Relaxed structures from a DFT study of interstitial Be at the perfect 60° dislocation in Si (Fd-3m)

They can include metastable forms and reference structures, such as a clean host or a free molecule. Learned potentials proposed many of the starting structures, and made any amorphous part.

The defect in the dipole's cell (BeSi576, charge +2), relaxed in r2SCAN:
577
Lattice="18.2425 -18.9558 -1.0481 21.6862 18.9558 0.6063 0 0 15.3992" pbc="T T T"
Si 23.848 -0.406 -0.163
Si 17.622 -2.76 -0.061
Si 25.993 0.458 -0.111
Si 19.822 -16.201 0.006
Si 22.107 -15.401 0.02
Si 15.47 -3.597 0.003
Si 22.1 -3.56 -0.025
Si 24.311 -2.745 0.003
Si 15.466 -15.436 0.051
Si 15.631 -13.085 0.127
Si 22.274 -13.032 0.071
Si 17.838 -12.254 0.083
Si 24.547 -12.268 0.113
Si 17.888 -9.892 0.104
Si 24.593 -9.873 0.112
Si 20.1 -9.087 0.081
Si 13.495 -6.837 0.141
Si 20.047 -6.722 0.051
Si 26.84 -6.647 0.132
Si 15.639 -5.951 0.082
Si 22.259 -5.926 0.054
Si 11.298 -3.174 0.139
Si 13.535 -9.157 0.168
Si 26.849 -9.072 0.174
Si 29.092 -5.754 0.202
Si 29.084 -3.3 0.172
Si 11.336 -9.894 0.336
Si 10.893 -0.926 0.328
Si 31.523 -2.629 0.36
Si 32.178 -0.311 0.448
Si 9.128 -6.144 0.474
Si 38.803 -0.426 0.511
Si 34.475 0.397 0.497
Si 6.914 -6.791 0.599
Si 9.145 -3.859 0.59
Si 34.929 2.728 0.712
Si 4.997 -2.744 0.754
Si 30.782 3.821 0.895
Si 33.017 6.755 0.871
Si 5.439 -0.408 0.966
Si 7.711 0.315 1.036
Si 1.149 0.411 0.97
Si 30.801 6.107 1.001
Si 8.4 2.625 1.134
Si 28.599 9.859 1.128
Si 28.665 3.02 1.293
Si 10.841 3.296 1.344
Si 10.84 5.749 1.3
Si 26.465 6.756 1.279
Si 13.085 9.065 1.321
Si 26.412 9.089 1.277
Si 24.305 13.064 1.342
Si 29.108 0.75 1.374
Si 17.673 5.914 1.437
Si 24.299 5.928 1.391
Si 13.092 6.639 1.365
Si 19.887 6.708 1.433
Si 19.835 9.073 1.401
Si 15.341 9.866 1.377
Si 22.047 9.876 1.373
Si 22.098 12.237 1.393
Si 15.388 12.262 1.375
Si 17.664 13.021 1.413
Si 24.466 15.417 1.419
Si 15.619 2.729 1.5
Si 22.31 2.741 1.545
Si 17.83 3.548 1.521
Si 24.463 3.578 1.484
Si 17.833 15.39 1.463
Si 20.12 16.187 1.473
Si 13.973 -0.452 1.675
Si 20.536 -0.414 1.733
Si 16.113 0.392 1.668
Si 22.717 0.399 1.744
Si 18.749 -15.403 1.938
Si 18.749 -3.567 1.882
Si 14.373 -2.803 1.921
Si 20.936 -2.762 1.877
Si 27.153 -0.316 1.87
Si 16.511 -16.24 1.958
Si 18.926 -13.042 1.999
Si 21.165 -12.241 1.995
Si 21.217 -9.872 2.007
Si 16.795 -9.098 2.033
Si 23.454 -9.084 2.026
Si 16.735 -6.744 2.009
Si 23.414 -6.706 1.992
Si 18.921 -5.928 1.967
Si 25.648 -5.894 2.035
Si 12.36 -3.907 2.045
Si 25.531 -3.513 1.963
Si 27.766 -2.628 2.04
Si 14.577 -12.263 2.061
Si 14.611 -9.926 2.091
Si 27.973 -9.918 2.118
Si 30.227 -6.617 2.148
Si 12.434 -6.189 2.117
Si 32.517 -5.876 2.248
Si 10.235 -9.167 2.297
Si 32.639 -3.489 2.288
Si 34.986 -2.762 2.347
Si 10.229 -6.867 2.362
Si 35.487 -0.429 2.424
Si 37.761 0.378 2.444
Si 31.238 0.684 2.361
Si 5.867 -5.966 2.543
Si 8.129 -2.948 2.546
Si 5.944 -3.64 2.65
Si 33.963 3.613 2.664
Si 10.847 -0.893 2.773
Si 31.764 2.935 2.763
Si 34.059 5.941 2.77
Si 2.196 -0.397 2.896
Si 4.481 0.408 2.933
Si 8.569 -0.665 2.957
Si 4.955 2.745 2.994
Si 29.712 6.822 2.966
Si 29.695 9.124 3.029
Si 7.3 3.47 3.06
Si 7.42 5.861 3.095
Si 27.553 6.012 3.21
Si 9.708 6.603 3.202
Si 11.962 9.906 3.229
Si 25.319 9.908 3.197
Si 25.352 12.242 3.245
Si 12.147 2.629 3.324
Si 27.654 3.683 3.303
Si 14.282 5.881 3.31
Si 16.517 6.694 3.348
Si 23.194 6.724 3.314
Si 16.479 9.075 3.311
Si 23.138 9.078 3.289
Si 18.718 9.86 3.325
Si 18.773 12.229 3.335
Si 21.014 13.028 3.327
Si 25.553 2.782 3.43
Si 14.394 3.498 3.388
Si 21.007 5.914 3.362
Si 21.195 15.39 3.388
Si 23.438 16.221 3.367
Si 12.689 0.311 3.504
Si 18.99 2.748 3.468
Si 21.178 3.554 3.45
Si 17.219 -0.42 3.634
Si 19.386 0.401 3.631
Si 23.885 -0.403 3.712
Si 15.481 -3.599 3.849
Si 22.099 -3.559 3.825
Si 17.631 -2.763 3.796
Si 26.039 0.469 3.755
Si 19.819 -16.199 3.855
Si 15.468 -15.436 3.895
Si 22.101 -15.395 3.868
Si 22.271 -13.028 3.92
Si 17.84 -12.255 3.932
Si 20.1 -9.087 3.93
Si 20.046 -6.721 3.898
Si 15.64 -5.955 3.937
Si 22.259 -5.926 3.903
Si 11.22 -2.993 3.851
Si 24.314 -2.748 3.855
Si 15.631 -13.08 3.969
Si 24.544 -12.265 3.96
Si 17.888 -9.892 3.952
Si 24.592 -9.873 3.961
Si 13.544 -9.183 4.047
Si 26.848 -9.075 4.023
Si 13.511 -6.873 4.045
Si 26.838 -6.651 3.982
Si 29.09 -5.764 4.048
Si 29.078 -3.317 4.008
Si 11.337 -9.907 4.192
Si 31.514 -2.651 4.207
Si 9.138 -6.095 4.311
Si 32.125 -0.331 4.263
Si 34.441 0.399 4.344
Si 6.924 -6.758 4.441
Si 9.138 -3.797 4.415
Si 38.804 -0.43 4.359
Si 5.021 -2.745 4.618
Si 34.93 2.729 4.558
Si 33.015 6.741 4.726
Si 1.133 0.414 4.811
Si 30.802 3.784 4.756
Si 5.539 -0.42 4.856
Si 30.8 6.08 4.855
Si 7.881 0.295 4.973
Si 8.433 2.631 4.994
Si 28.6 9.89 4.973
Si 26.428 6.842 5.097
Si 26.397 9.155 5.109
Si 10.857 3.303 5.203
Si 10.846 5.753 5.155
Si 24.293 5.94 5.238
Si 13.097 6.641 5.216
Si 13.087 9.066 5.173
Si 15.344 9.863 5.229
Si 22.048 9.877 5.22
Si 22.099 12.239 5.243
Si 15.392 12.256 5.229
Si 24.312 13.059 5.192
Si 15.607 2.729 5.347
Si 28.716 2.961 5.273
Si 24.447 3.586 5.335
Si 17.67 5.912 5.287
Si 19.885 6.706 5.282
Si 19.835 9.073 5.251
Si 17.666 13.016 5.263
Si 17.838 15.383 5.313
Si 24.48 15.415 5.276
Si 20.12 16.183 5.321
Si 22.297 2.75 5.391
Si 17.824 3.543 5.37
Si 13.84 -0.497 5.498
Si 16.009 0.381 5.502
Si 20.534 -0.414 5.575
Si 22.696 0.406 5.577
Si 18.753 -3.57 5.736
Si 20.939 -2.761 5.728
Si 27.23 -0.33 5.716
Si 16.512 -16.236 5.807
Si 18.752 -15.405 5.79
Si 21.166 -12.241 5.847
Si 23.414 -6.705 5.843
Si 18.929 -5.929 5.819
Si 12.287 -3.736 5.808
Si 25.535 -3.511 5.812
Si 14.375 -2.805 5.759
Si 18.927 -13.042 5.85
Si 14.593 -12.276 5.916
Si 21.217 -9.872 5.858
Si 16.801 -9.096 5.884
Si 23.455 -9.085 5.877
Si 16.744 -6.74 5.86
Si 12.387 -6.06 5.932
Si 25.649 -5.892 5.886
Si 27.783 -2.643 5.884
Si 14.629 -9.95 5.951
Si 27.974 -9.914 5.968
Si 30.228 -6.612 6
Si 10.24 -9.143 6.137
Si 32.519 -5.876 6.099
Si 32.644 -3.489 6.137
Si 10.222 -6.842 6.201
Si 34.992 -2.762 6.193
Si 31.374 0.648 6.236
Si 35.491 -0.429 6.261
Si 37.768 0.38 6.289
Si 5.883 -5.955 6.399
Si 8.191 -2.945 6.42
Si 29.09 0.878 6.386
Si 5.988 -3.626 6.513
Si 33.999 3.622 6.521
Si 31.813 2.933 6.621
Si 34.073 5.948 6.623
Si 2.172 -0.397 6.725
Si 4.439 0.417 6.742
Si 4.951 2.75 6.835
Si 29.707 6.851 6.8
Si 8.772 -0.72 6.914
Si 7.298 3.483 6.901
Si 7.418 5.87 6.941
Si 29.7 9.149 6.868
Si 27.501 6.169 7.028
Si 27.574 3.887 7.072
Si 9.707 6.609 7.051
Si 23.139 9.087 7.14
Si 11.962 9.909 7.08
Si 25.322 9.917 7.059
Si 25.363 12.252 7.102
Si 12.151 2.6 7.184
Si 14.392 3.489 7.243
Si 14.281 5.875 7.164
Si 21.008 5.917 7.213
Si 16.516 6.691 7.2
Si 23.193 6.733 7.163
Si 16.478 9.072 7.164
Si 18.718 9.857 7.176
Si 18.771 12.226 7.187
Si 21.011 13.025 7.177
Si 21.187 15.387 7.238
Si 23.426 16.218 7.21
Si 18.988 2.749 7.317
Si 25.56 2.79 7.26
Si 21.175 3.556 7.302
Si 12.754 0.287 7.427
Si 17.21 -0.415 7.453
Si 23.823 -0.401 7.537
Si 19.386 0.401 7.466
Si 25.964 0.445 7.547
Si 17.623 -2.757 7.64
Si 19.824 -16.202 7.708
Si 22.108 -15.402 7.721
Si 15.471 -3.594 7.704
Si 22.103 -3.557 7.675
Si 24.314 -2.738 7.701
Si 15.483 -15.435 7.754
Si 15.638 -13.083 7.828
Si 22.274 -13.032 7.771
Si 17.843 -12.252 7.784
Si 24.548 -12.267 7.814
Si 17.891 -9.89 7.804
Si 24.594 -9.872 7.813
Si 20.102 -9.085 7.781
Si 13.499 -6.831 7.84
Si 20.048 -6.72 7.751
Si 26.843 -6.644 7.833
Si 15.641 -5.947 7.782
Si 22.26 -5.924 7.754
Si 11.299 -3.17 7.838
Si 13.541 -9.149 7.867
Si 26.85 -9.071 7.875
Si 29.096 -5.752 7.901
Si 29.095 -3.298 7.863
Si 11.342 -9.879 8.035
Si 10.893 -0.923 8.028
Si 31.542 -2.631 8.057
Si 9.13 -6.136 8.174
Si 38.807 -0.427 8.215
Si 32.24 -0.326 8.152
Si 34.513 0.392 8.214
Si 6.915 -6.779 8.298
Si 9.146 -3.853 8.29
Si 34.953 2.727 8.415
Si 4.997 -2.744 8.454
Si 30.801 3.848 8.57
Si 33.027 6.772 8.567
Si 5.437 -0.408 8.665
Si 7.71 0.315 8.736
Si 1.153 0.408 8.672
Si 30.811 6.131 8.687
Si 29.058 0.918 8.828
Si 8.399 2.625 8.834
Si 28.596 9.874 8.826
Si 28.641 3.169 8.972
Si 10.841 3.295 9.044
Si 10.84 5.749 9
Si 26.421 6.846 8.985
Si 13.086 9.066 9.024
Si 26.39 9.156 8.982
Si 24.307 13.061 9.043
Si 17.674 5.916 9.138
Si 24.288 5.941 9.089
Si 13.093 6.64 9.066
Si 19.887 6.71 9.133
Si 19.836 9.074 9.102
Si 15.343 9.865 9.082
Si 22.048 9.878 9.072
Si 22.098 12.238 9.093
Si 15.39 12.26 9.083
Si 17.666 13.019 9.115
Si 24.466 15.415 9.119
Si 15.619 2.73 9.201
Si 22.3 2.749 9.243
Si 17.829 3.55 9.222
Si 24.45 3.588 9.17
Si 17.837 15.387 9.167
Si 20.123 16.186 9.175
Si 13.973 -0.45 9.377
Si 20.53 -0.41 9.436
Si 16.112 0.393 9.371
Si 22.708 0.408 9.444
Si 27.205 -0.278 9.498
Si 18.754 -15.402 9.641
Si 18.751 -3.565 9.582
Si 14.374 -2.8 9.621
Si 20.939 -2.758 9.576
Si 16.517 -16.239 9.665
Si 18.929 -13.039 9.7
Si 21.168 -12.237 9.696
Si 21.221 -9.867 9.707
Si 16.796 -9.097 9.733
Si 23.459 -9.076 9.726
Si 16.737 -6.742 9.709
Si 23.422 -6.695 9.691
Si 18.922 -5.926 9.667
Si 25.657 -5.876 9.733
Si 12.361 -3.903 9.745
Si 25.548 -3.489 9.658
Si 27.791 -2.595 9.729
Si 14.577 -12.262 9.759
Si 14.612 -9.925 9.79
Si 27.974 -9.916 9.818
Si 12.437 -6.184 9.816
Si 30.226 -6.609 9.852
Si 10.239 -9.156 9.995
Si 32.516 -5.869 9.956
Si 32.637 -3.478 9.998
Si 34.988 -2.759 10.049
Si 31.17 0.705 9.97
Si 10.232 -6.858 10.062
Si 35.503 -0.43 10.141
Si 5.867 -5.965 10.247
Si 8.129 -2.947 10.247
Si 37.771 0.378 10.153
Si 5.944 -3.639 10.351
Si 31.763 2.936 10.435
Si 33.965 3.612 10.351
Si 10.846 -0.892 10.474
Si 34.059 5.942 10.463
Si 2.197 -0.399 10.598
Si 4.482 0.407 10.634
Si 8.568 -0.664 10.657
Si 4.955 2.745 10.694
Si 29.716 6.845 10.653
Si 29.7 9.142 10.724
Si 7.3 3.47 10.761
Si 7.42 5.861 10.796
Si 27.614 3.815 10.948
Si 27.53 6.115 10.889
Si 9.709 6.604 10.902
Si 11.961 9.911 10.93
Si 25.314 9.922 10.922
Si 12.147 2.63 11.025
Si 14.283 5.881 11.011
Si 23.19 6.728 11.017
Si 16.48 9.074 11.015
Si 23.136 9.082 10.993
Si 18.72 9.859 11.027
Si 18.774 12.228 11.038
Si 25.349 12.251 10.959
Si 21.015 13.027 11.029
Si 25.556 2.818 11.113
Si 14.394 3.498 11.089
Si 21.005 5.916 11.066
Si 16.519 6.694 11.05
Si 21.196 15.388 11.091
Si 23.439 16.218 11.07
Si 12.688 0.311 11.205
Si 18.99 2.749 11.169
Si 21.176 3.557 11.152
Si 17.22 -0.419 11.337
Si 19.387 0.402 11.336
Si 23.909 -0.382 11.396
Si 26.072 0.507 11.405
Si 15.482 -3.599 11.549
Si 22.109 -3.548 11.522
Si 17.632 -2.763 11.496
Si 19.822 -16.198 11.557
Si 15.463 -15.43 11.596
Si 22.103 -15.394 11.569
Si 22.272 -13.027 11.62
Si 17.84 -12.252 11.632
Si 20.102 -9.083 11.629
Si 20.051 -6.716 11.598
Si 15.64 -5.954 11.637
Si 22.265 -5.917 11.602
Si 11.219 -2.992 11.551
Si 24.327 -2.73 11.551
Si 15.63 -13.077 11.668
Si 24.545 -12.262 11.66
Si 17.89 -9.89 11.652
Si 24.593 -9.869 11.66
Si 13.543 -9.183 11.746
Si 26.849 -9.07 11.722
Si 13.511 -6.873 11.745
Si 26.84 -6.644 11.68
Si 29.087 -5.747 11.75
Si 29.079 -3.29 11.71
Si 11.337 -9.907 11.889
Si 31.498 -2.613 11.904
Si 32.069 -0.269 11.932
Si 9.138 -6.095 12.013
Si 34.421 0.413 12.036
Si 6.924 -6.76 12.143
Si 9.137 -3.798 12.116
Si 38.809 -0.431 12.066
Si 5.021 -2.745 12.321
Si 34.923 2.734 12.254
Si 29.198 0.65 12.417
Si 30.797 3.802 12.417
Si 33.015 6.742 12.419
Si 1.136 0.415 12.514
Si 30.798 6.093 12.541
Si 5.54 -0.42 12.557
Si 7.882 0.294 12.674
Si 8.434 2.631 12.695
Si 28.602 9.887 12.676
Si 28.704 2.937 12.787
Si 26.436 6.834 12.828
Si 26.401 9.149 12.829
Si 10.856 3.303 12.903
Si 10.847 5.753 12.854
Si 24.295 5.942 12.94
Si 13.096 6.642 12.916
Si 13.087 9.068 12.873
Si 15.343 9.865 12.931
Si 22.049 9.876 12.925
Si 22.1 12.238 12.947
Si 15.39 12.259 12.931
Si 24.312 13.06 12.905
Si 15.608 2.728 13.048
Si 24.449 3.589 13.033
Si 17.67 5.91 12.989
Si 19.885 6.705 12.986
Si 19.835 9.072 12.954
Si 17.666 13.017 12.964
Si 17.836 15.384 13.016
Si 24.481 15.416 12.983
Si 20.12 16.184 13.023
Si 22.301 2.75 13.092
Si 17.826 3.541 13.072
Si 13.84 -0.499 13.198
Si 16.008 0.379 13.203
Si 20.552 -0.412 13.273
Si 22.72 0.409 13.275
Si 18.755 -3.569 13.435
Si 20.942 -2.76 13.426
Si 27.243 -0.297 13.427
Si 16.505 -16.235 13.507
Si 18.747 -15.404 13.49
Si 18.925 -13.041 13.549
Si 21.165 -12.24 13.547
Si 23.417 -6.7 13.541
Si 18.929 -5.93 13.518
Si 12.286 -3.741 13.507
Si 25.538 -3.501 13.514
Si 14.374 -2.808 13.459
Si 14.582 -12.283 13.615
Si 21.218 -9.87 13.557
Si 16.798 -9.099 13.583
Si 23.457 -9.081 13.576
Si 16.744 -6.742 13.559
Si 12.385 -6.066 13.632
Si 25.653 -5.885 13.584
Si 27.783 -2.624 13.596
Si 14.624 -9.955 13.65
Si 27.974 -9.912 13.666
Si 30.225 -6.605 13.697
Si 10.237 -9.155 13.836
Si 32.514 -5.861 13.795
Si 32.633 -3.467 13.831
Si 10.219 -6.851 13.901
Si 34.985 -2.753 13.891
Si 31.239 0.694 13.935
Si 35.474 -0.42 13.952
Si 37.757 0.381 13.987
Si 5.885 -5.959 14.102
Si 8.191 -2.947 14.121
Si 5.988 -3.63 14.214
Si 33.964 3.608 14.214
Si 31.756 2.954 14.317
Si 34.059 5.936 14.319
Si 2.174 -0.394 14.427
Si 4.441 0.419 14.443
Si 4.952 2.751 14.535
Si 29.713 6.829 14.502
Si 8.771 -0.722 14.615
Be 29.056 0.653 14.606
Si 7.299 3.484 14.6
Si 7.419 5.871 14.64
Si 29.697 9.131 14.569
Si 27.638 3.725 14.744
Si 27.542 6.043 14.709
Si 9.708 6.611 14.75
Si 23.142 9.081 14.843
Si 11.962 9.914 14.778
Si 25.33 9.903 14.777
Si 25.366 12.242 14.812
Si 12.15 2.598 14.883
Si 14.391 3.488 14.942
Si 14.28 5.874 14.863
Si 21.012 5.914 14.916
Si 16.515 6.689 14.9
Si 23.198 6.727 14.869
Si 16.477 9.07 14.863
Si 18.716 9.857 14.876
Si 18.77 12.226 14.887
Si 21.01 13.025 14.878
Si 21.187 15.386 14.938
Si 23.424 16.222 14.912
Si 18.993 2.747 15.018
Si 25.556 2.783 14.963
Si 21.181 3.552 15.005
Si 12.753 0.285 15.126
Si 17.214 -0.417 15.15
Si 19.393 0.399 15.163
